First-principles data

Nb2O2(SO4)3 (Pna2_1), W dopant on a Nb site, site 4a at 0.06 0.12 0, in the growth that favours it most by r2SCAN with HSE06 band edges => defect formation energy of the +1 charge state for E_F at the valence band edge -2.46 eV, defect formation energy of the 0 charge state for E_F at the valence band edge 0.60 eV, defect formation energy of the -1 charge state for E_F at the valence band edge 5.40 eV
interface of Sn0.0625Ge0.9375 with Sn0.125Si0.875 on Ge(001) by HSE06 + spin-orbit coupling (remark: the electron barrier from the first layer into the second missed its lab check) => calculated E_g(Sn0.125Si0.875) 0.733 eV
TiFeNiRh (Pmmm) by r2SCAN + spin-orbit coupling => magnetocrystalline anisotropy energy per unit volume 0.20 MJ/m³, magnetocrystalline anisotropy energy 0.063 meV per magnetic atom, anisotropy field 0.80 T, κ (magnetic hardness) 0.81, upper bound on (BH)_max 76 kJ/m³
AgCuAl2Te4 (I-4) by r2SCAN+rVV10 and r2SCAN => hole effective mass including the polaron correction 0.57 m_e
CaLaC (C2/m) by DFT-r2SCAN => net magnetic moment μ 0.00 μ_B/atom
CsLu7S11 (Cmce), on the r2SCAN+rVV10 structure by G0W0@r2SCAN => calculated E_g^dir 3.50 eV
MnV(PO4)2F2 (P-1) by r2SCAN+U => F_vib(600 K) -6 meV per atom
Ba4Sn3O10 (I4/mmm), interstitial Ba, in the growth that favours it most by r2SCAN with HSE06 band edges (remark: further charges may be stable) => defect formation enthalpy with the Fermi energy at midgap 2.61 eV
Fe2Pd5Cu (I4/mmm) by r2SCAN + spin-orbit coupling => Fe orbital moment for magnetization along the c axis 0.057 Bohr magnetons, Fe orbital moment for magnetization along the a axis 0.056 Bohr magnetons
AgMgGe2O6 (C2/c) by r2SCAN shifted to the HSE06 gap => photon energy hν at the 10 per micron onset of direct absorption 2.32 eV
zinc-blende beryllium polonide (F-43m) by DFT-r2SCAN (remark: signs depend on the cell's orientation) => frequency-doubling coefficient d14 5.09 pm/V
MgRuSbO6 (P4_2nm) by r2SCAN + spin-orbit coupling => Ru orbital moment for magnetization along the c axis -0.013 Bohr magnetons, Ru orbital moment for magnetization along the a axis -0.017 Bohr magnetons